First-principles data

clean Pd(111), surface Pd atom (bonded to H and 9 Pd; level with the adsorbate-free surface's top heavy atom; one of 3 alike) beside the adsorbed product of the step NH3 → NH2* + H* (NH3 dissociates at a bond to H), surface coverage 0.95 nm⁻²; r²SCAN ΔSCF on r²SCAN+rVV10 geometries (remark: the product may have lower forms); Pd 3d5/2 core-level binding energy relative to EF (calibrated against one experimental peak): 335.06 eV; Pd 3d5/2 core-level shift with respect to the substrate line: -0.03 eV; ΔBE_initial(Pd 3d5/2) vs. substrate peak: -0.30 eV; core-hole screening contribution to the Pd 3d5/2 BE shift relative to the substrate signal: 0.27 eV